First-principles data

Formula & Space group & Method & Result \\
\hline
Na2Mn2SnS6 & C2/m & DFT-r2SCAN & avg. Bader charge (Na) 0.86 e; avg. Bader charge (Mn) 1.36 e; avg. Bader charge (Sn) 1.73 e; avg. Bader charge (S) -1.03 e \\
ZnCo3F8 & C222 & r2SCAN+U & electron effective mass along the c axis 6.9 m_0; electron effective mass m$_e$* along the b direction 7.0 m_0; m$_e$*[100] 8.6 m_0 \\
Li$_4$RuPdGa$_2$ & P$\bar{4}$m2 & DFT-r2SCAN & Ru-4d N(E$_F$) per eV per Ru atom 0.83; Pd-4d N(E$_F$) per eV per Pd atom 0.15; Ga-4s N(E$_F$) per eV per Ga atom 0.044; Ga-4p N(E$_F$) per eV per Ga atom 0.47 \\
GaAlP2 & P-4m2 & DFT-r2SCAN & m$_h$ (∥ ab) 0.50 m_0; c-axis hole effective mass 0.53 m_0 \\
Sc$_6$SiBi$_2$ & P$\bar{6}$2m & DFT-r2SCAN & CIE L* 70; a* 5; b* coordinate in CIELAB colour space -2; metric chroma C*$_{ab}$ 5 \\
CaLa$_2$Ta$_2$N$_6$ & I4/mmm & DFT-r2SCAN & C$_{11}$ 276 GPa; C$_{12}$ 140 GPa; C$_{13}$ 68.7 GPa; C$_{33}$ 232 GPa; C$_{44}$ 50.5 GPa; C$_{66}$ 143 GPa \\
Fe$_8$GaGe$_2$ & Immm & DFT-r2SCAN & Ge 4s electron count per atom (filled states) 1.5; barycentre of the filled part of the Ge 4s band referenced to the Fermi energy -9.89 eV; Ge 4p electron count per atom (filled states) 3.3; barycentre of the filled part of the Ge 4p band referenced to the Fermi energy -4.32 eV \\
SrAgAuZn & R3m & DFT-r2SCAN & real part of the dielectric constant at a wavelength of 633 nm -12; ε$_2$ at 633 nm 6.7 \\
AgAuAl & P-6m2 & DFT-r2SCAN & mean Bader atomic volume of silver 17.2 Å^3; mean Bader atomic volume of gold 23.2 Å^3; mean Bader atomic volume of aluminum 10.1 Å^3 \\
SrCu$_2$F$_8$ & I$\bar{4}$ & r2SCAN shifted to the HSE06 gap & photon energy hν at the 1 per micron onset of direct absorption 3.99 eV; calculated offset of the absorption onset above the band gap 0.07 eV; photon energy hν at the 10 per micron onset of direct absorption 4.13 eV; absorption coefficient at 589 nm from direct transitions 0.00 per μm; maximum theoretical PV efficiency for a 0.5-micrometer-thick absorber (direct absorption only) 0.0 % \\
InTaOBr2Cl2 & C2 & r2SCAN+rVV10 shifted to the HSE06 gap & calculated offset of the absorption onset above the band gap 0.50 eV; photon energy hν at the 10 per micron onset of direct absorption 2.62 eV; absorption coefficient at 589 nm from direct transitions 0.00 per μm; maximum theoretical PV efficiency for a 0.5-micrometer-thick absorber (direct absorption only) 9.4 % \\
Ag$_3$In & Pmmn & DFT-r2SCAN & ε$_2$ at 3 eV excluding the intraband (Drude) term 8.5; ε$_2$ at 5 eV excluding the intraband (Drude) term 3.4 \\
La$_2$MgNi$_4$Ge$_3$ & P$\bar{4}$m2 & DFT-r2SCAN & worst-axis resistivity scaling figure of merit ρ$_0$ × λ 28.3 ×10⁻¹⁶ Ω m² \\
YSc(BO$_3$)$_2$ & R$\bar{3}$ & DFT-r2SCAN & rate of change of the band gap with pressure 29.7 meV/GPa; calculated dE_g/d ln V -4.60 eV; calculated hydrostatic deformation potential of the lowest direct gap (dE/d ln V) -4.60 eV; bulk modulus B 155 GPa \\
ScZr4Se8 & R-3m & DFT-r2SCAN & unscreened Drude ħω_p 3.39 eV; smallest principal value of unscreened ħω_p 2.28 eV; energy of the lowest-lying plasmon 1.27 eV; width Δ(ħω) of the transparency band above the plasmon 0.00 eV; solar absorptance at zero transmittance 64 %; visible light transmittance of a 10 nm film 40 % \\
Sr2NiCuGa2 & Ibam & DFT-r2SCAN & principal component of the electric field gradient at the strontium site 0.68 ×10²¹ V/m²; EFG asymmetry parameter η at the Sr site 0.47; magnitude of the Sr quadrupole coupling constant 5.00 MHz; highest NQR transition frequency for Sr 0.818 MHz; principal component of the electric field gradient at the nickel site 0.78 ×10²¹ V/m²; EFG asymmetry parameter η at the Ni site 0.11 \\
CrNi2Pd9 & P4/mmm & DFT-r2SCAN & calculated E$_g$ 0.0 eV \\
RuPSe & P21/c & r2SCAN shifted to the HSE06 gap & refractive index n along [010] at λ = 589 nm 3.98; n(589 nm) at 12° from c 4.31; refractive index at 589 nm in a direction 10° from the a axis 5.13 \\
Mg$_2$Ag$_8$Sb & C2/m & DFT-r2SCAN & modulus of elasticity in shear 24.3 GPa; tensile modulus 66.7 GPa; Poisson's ratio σ 0.37; volumetric mass density 8.56 g/cm^3; bulk modulus B 84.7 GPa; A^U 2.8 \\
Sb2SeS2 & R-3m & r2SCAN+rVV10 & avg. Bader charge (Sb) 1.16 e; avg. Bader charge (Se) -0.78 e; avg. Bader charge (S) -0.77 e \\
VW & P2$_1$/m & DFT-r2SCAN & mean Bader atomic volume of vanadium 11.0 Å^3; mean Bader atomic volume of tungsten 18.1 Å^3 \\
hafnium disilicide & Fddd & DFT-r2SCAN & Hf 5d electron count per atom (filled states) 3.4; barycentre of the filled part of the Hf 5d band referenced to the Fermi energy -2.60 eV; Si 3p electron count per atom (filled states) 2.7; barycentre of the filled part of the Si 3p band referenced to the Fermi energy -3.59 eV \\
La$_3$Cu$_4$As$_4$O$_2$ & I4/mmm & DFT-r2SCAN & La 5d electron count per atom (filled states) 1.6; barycentre of the filled part of the La 5d band referenced to the Fermi energy -3.38 eV; La 4f electron count per atom (filled states) 0.2; barycentre of the filled part of the La 4f band referenced to the Fermi energy -2.47 eV; Cu 3d electron count per atom (filled states) 9.7; barycentre of the filled part of the Cu 3d band referenced to the Fermi energy -3.10 eV \\
YAu$_4$Zn$_2$ & I4/mmm & DFT-r2SCAN & ⟨ε$_2$^inter⟩ (800–2500 nm) 33 \\
TaIrGa & P-62m & DFT-r2SCAN & ε$_2$ at 0.5 eV excluding the intraband (Drude) term 10; ε$_2$ at 0.75 eV excluding the intraband (Drude) term 22; ε$_2$ at 1 eV excluding the intraband (Drude) term 17; ε$_2$ at 1.25 eV excluding the intraband (Drude) term 15; ε$_2$ at 1.5 eV excluding the intraband (Drude) term 19; ε$_2$ at 2 eV excluding the intraband (Drude) term 22 \\
Sr3Ga3Ge2SbO14 & P321 & DFT-HSE06 & calculated smallest valence-to-conduction band separation at the same k-point 5.15 eV; calculated band gap including spin-orbit coupling 5.04 eV; calculated direct gap E$_g$,dir with spin-orbit coupling included 5.16 eV \\
La$_2$YRh & Cmcm & DFT-r2SCAN & worst-axis resistivity scaling figure of merit ρ$_0$ × λ 34.8 ×10⁻¹⁶ Ω m²; spin polarisation of the current 10 % \\
Ge$_2$OBr$_2$ & C2/m & r2SCAN+rVV10 & shortest Ge–O bond length 1.91 Å; shortest Ge–Br bond length 2.55 Å \\
Ti2Zn5Al & Pbam & DFT-r2SCAN & worst-axis resistivity scaling figure of merit ρ$_0$ × λ 16.4 ×10⁻¹⁶ Ω m² \\
Mg$_8$GaSn$_2$ & C2/m & DFT-r2SCAN & ε$_2$ at 0.5 eV excluding the intraband (Drude) term 65; ε$_2$ at 0.75 eV excluding the intraband (Drude) term 32; ε$_2$ at 1 eV excluding the intraband (Drude) term 32; ε$_2$ at 1.25 eV excluding the intraband (Drude) term 39; ε$_2$ at 1.5 eV excluding the intraband (Drude) term 41; ε$_2$ at 2 eV excluding the intraband (Drude) term 31 \\
Cs$_2$PdAuBr$_6$ & I4/mmm & r2SCAN+rVV10 & worst-axis resistivity scaling figure of merit ρ$_0$ × λ 164 ×10⁻¹⁶ Ω m² \\
GdOF & R-3m & DFT-r2SCAN & m$_h$ (∥ ab) 2.1 m_0 \\